Simulation summary

Calculations on Ta$_2$S in I4/mmm with vdW-DF3-opt2 yield a volumetric mass density of 11.75 g/cm³, a ΔE vs. competing phases of 77 meV per atom and a total density of states (TDOS) at E$_F$ of 0.66 per eV per atom.
Calculations on Sn3S4 in C2/m with derived from AMSET without the carriers' screening of phonons (r²SCAN's bands fitted to HSE06's, with spin-orbit coupling), and from the phonons' Boltzmann equation (r²SCAN+rVV10) yield a dimensionless figure of merit at 600 K, optimized over hole concentration, with the phonon thermal conductivity scaled from 300 K of 0.403.
Calculations on HoTiSi in P4/nmm with r²SCAN yield an elastic shear modulus of 61 GPa and a Young's modulus of 151 GPa.
With HSE06, we obtain for beta-HfMo$_2$O$_8$ in C2/c a calculated bandgap energy of 4.4 eV.
Calculations on Os$_7$B$_3$ in P6$_3$mc with the Boltzmann equation for a metal (on r²SCAN's electron-phonon coupling, with PBEsol's spin-orbit correction) yield an electronic mean free path ℓ at T = 300 K from r²SCAN, with any spin–orbit coupling correction included of 1.3 nm, a phonon-limited electrical resistivity at 300 K of 166.96 micro-ohm cm, an electrical resistivity of a square nanowire 8 nm wide at 300 K (r2SCAN, with any SOC correction) of 127.1 micro-ohm cm, a Drude momentum relaxation time of electrons at 300 K in r2SCAN, with any spin-orbit coupling correction included of 4.1 fs, a r2SCAN electrical resistivity anisotropy ratio (max/min, including any SOC correction) of 1.83 and a minimum over directions of the phonon-limited resistivity ρ at 300 K (r2SCAN, with SOC correction if any) of 116.41 micro-ohm cm.
Calculations on Sn3WO6 in P63 with HSE06 yield a calculated bandgap energy of 2.6 eV.
Calculations on Pb$_3$Tb$_{14}$Se$_{24}$ in C2 with HSE06 (remark: 4f levels left out) yield a calculated bandgap energy of 2.5 eV.
With r²SCAN+U, we obtain for Fe2(SO4)3 in R-3 an elastic shear modulus of 36 GPa and a Young's modulus of 87 GPa.
With PBEsol, we obtain for Zr5AlSn2 in I4/mcm an E$_{form}$ of -0.6 eV per atom.
With HSE06, on the structure from r²SCAN+U, of the electrons alone, at long wavelengths, we obtain for calcite-type VBO$_3$ a linear birefringence of 0.087 and a n of 2.011.
With HSE06, we obtain for monoclinic Cr2TcS4 in C2/m, No. 12 a calculated bandgap energy of 0.8 eV.
Calculations on hexagonal DyCo3Si2 in P6/mmm, No. 191 with r²SCAN yield an E$_{form}$ of -0.6 eV per atom.